AgCuNi8 (space group P4/m); PBEsol; net magnetic moment μ 0.43 μ_B/atom
PtNi (space group P2/m); vdW-DF2; net magnetic moment μ 0.44 μ_B/atom; vs measured: PtNi (disordered, Fm-3m): saturation moment per atom = 0.25 μB (disordered, vibrating sample magnetometer)
Pt14VTi (space group Imm2); r2SCAN; net magnetic moment μ 0.05 μ_B/atom
Ni5Zn (space group Cmmm), under uniaxial strain of -3% in the [100] direction; PBEsol; net magnetic moment μ 0.31 μ_B/atom
PbCoRuO6 (space group P312), under uniaxial strain of -2.25% in the [0001] direction; LDA; net magnetic moment μ 0.00 μ_B/atom
TaCr3Cu2S8 (space group R-3m), parallel spin alignment; r2SCAN; net magnetic moment μ 0.64 μ_B/atom
cubic magnesium manganite; OFR2; net magnetic moment μ 1.14 μ_B/atom; vs measured: MgMn2O4 (phase not stated): saturation moment per atom = 0.029 μB (4.2 K, approximate)
VW2S4Te2 (space group P3m1); optPBE-vdW; net magnetic moment μ 0.10 μ_B/atom
TmNaSe2 (space group R-3m); HSE06; net magnetic moment μ 0.50 μ_B/atom
V3TaTi2C4 (space group P-3m1); HSE06; net magnetic moment μ 0.26 μ_B/atom
layered perovskite NiRb2F4, 120° spiral spin structure; PBEsol; net magnetic moment μ 0.00 μ_B/atom
ZnMnLa2As2O2 (space group P-4m2); HSE06; net magnetic moment μ 0.00 μ_B/atom
CoNi3Cu2 (space group P-3m1); PBEsol; net magnetic moment μ 0.55 μ_B/atom
Cu3Cr2Ge (space group P6_3/mmc); MS2 (remark: not the ground state); net magnetic moment μ 1.30 μ_B/atom
Cu3V (space group P6_3/mmc); r2SCAN (remark: not the ground state); net magnetic moment μ 0.63 μ_B/atom
Ir13Mn3 (space group Amm2); TM (remark: not the ground state); net magnetic moment μ 0.49 μ_B/atom
NiSeO3 (nickel selenite) (space group Pnma); PBEsol (remark: not the ground state); net magnetic moment μ 0.40 μ_B/atom
CoW6Ta (space group P4/mmm); optB88-vdW+SOC; net magnetic moment μ 0.20 μ_B/atom
Gd2NBi (space group P4/nmm); HSE06; net magnetic moment μ 3.50 μ_B/atom
Al4AgCo3 (space group P3m1), same cell size and shape as Co3CuAl4; PBEsol+SOC; net magnetic moment μ 0.40 μ_B/atom
Pd3Co5 (space group R3m), at a pressure of 10 GPa; PBEsol; net magnetic moment μ 1.21 μ_B/atom
RhNi7 (space group Fm-3m), -0.8% biaxial strain in the (001) plane; PBEsol; net magnetic moment μ 0.65 μ_B/atom
DyHO2 (space group P2_1/m); N12; net magnetic moment μ 1.25 μ_B/atom
MnCuO2 (space group P-1); vdW-DF2; net magnetic moment μ 0.00 μ_B/atom
GaFeRbF6 (space group P312), [0001], [1-100] shear strain component = +3.6%; PBE0; net magnetic moment μ 0.44 μ_B/atom
FeRuBa2O6 (space group Fm-3m), under uniaxial strain of -0.75% in the [111] direction; v2-sregTM; net magnetic moment μ 0.77 μ_B/atom
Au3Co3Fe (space group Cm); HISS; net magnetic moment μ 1.34 μ_B/atom
CoFe3Ta2 (space group R-3m), parallel spin alignment; MVS; net magnetic moment μ 1.39 μ_B/atom
NiFe7 (space group Cmmm); r2SCAN; net magnetic moment μ 2.34 μ_B/atom
H4MnP3NS6 (space group R3); HSE06; net magnetic moment μ 0.33 μ_B/atom
NiFeTaTi (space group F-43m); r2SCAN (remark: doubtful); net magnetic moment μ 0.05 μ_B/atom
Fe3Ta2La (space group P4/mmm), ↑↓↑↓ spin stacking of (100) planes; BEEF-vdW; net magnetic moment μ 0.00 μ_B/atom